Simulation summary

WC predicts that neutral v(Cu) (next to 3 Al and 9 Cu) in PtCu3Al [R3m, no. 160] (vs. pure elements, 35 atoms/cell) (remark: doubtful: it includes the strain energy of another functional's geometry) has a formation energy of 1.45 eV.

DFT-HSE06 predicts that an In2Te(0001) slab [P-3m1, no. 164] (22.1 Å thick film) (remark: doubtful: it includes the strain energy of another functional's geometry) has a surface energy of 0.24 J/m².

PBEsol+U predicts that NdRh2B2C [I4/mmm, no. 139] has a density of states within about 0.2 eV of the Fermi level of 1.063 states/eV per atom, a spin polarisation near the Fermi level of 62.64 % and a largest spin moment on one atom of 3.078 μB.

DFT-PBEsol predicts that Zr4TiZn5 [P4/mmm] has a lowest optical phonon at the zone centre (negative if imaginary) of 66.38 cm⁻¹.

SG4 predicts that Ti2SiGe3 [Pm, no. 6] (remark: doubtful: the average over energy may be far from the value at the Fermi level itself, and can even change the other way) has a density of states within about 0.4 eV of the Fermi level of 0.341 states/eV per atom.

DFT-r2SCAN predicts that the (100) surface of BaCoO3 [Cmcm] (11.4 Å film) has a mean distance to the nearest neighbour of 1.998 Å, a distance between the film's outermost nuclei of 10.98 Å and a shortest distance between two atoms of 1.797 Å.

DFT-PBEsol predicts that Na2TiTeO6 [R-3, no. 148] has a hole mass (harmonic mean over directions) of 2.387 m_e, a shear modulus (Hill average) of 79.01 GPa, a Young's modulus (Hill average) of 201.8 GPa, an elastic constant C11 of 288.3 GPa and an elastic constant C12 of 89.30 GPa.

DFT-HSE06 gives neutral Li(Si) in LiScNiSi [F-43m, no. 216] (32-atom host supercell) (remark: doubtful: the moment doesn't fit the electron count, so bands are partly filled on this k-mesh) a computed widest gap near the Fermi level of 0.340 eV, a computed gap between filled and empty levels of 0.000 eV, a net spin moment of the cell of 1.25 μB and a largest spin moment on one atom of 0.126 μB.

DFT-PBEsol gives a CaPtSi(001) slab [P213, no. 198] (9.5 Å thick film) a work function of 3.84 eV.

PET-OMat-S (machine-learned potential) gives Ca6VS4O4 [I4/mmm] a volume of 19.7 Å³ per atom.

DFT-r2SCAN gives a Sr6Zn5Al(100) slab [Cmmm, no. 65] (8.1 Å thick film) a computed band gap of 0.00 eV.

DFT-r2SCAN predicts that a Ba2TaAs3(100) slab [Cmcm, no. 63] (6.4 Å thick film) has a mean distance to the nearest neighbour of 2.769 Å, a distance between the film's outermost nuclei of 4.042 Å and a shortest distance between two atoms of 2.511 Å.